Calculated properties

Within PET-OMAD-S (machine-learned potential), SrWS4 [I41/a] (remark: without LO-TO splitting) is found to have a highest zone-center phonon of 472 cm⁻¹.

VSc [Pm$\bar{3}$m] was studied in MACE-MPA-0 (machine-learned potential) (remark: not the ground state; without LO-TO splitting), where its highest zone-center phonon equals 176 cm⁻¹.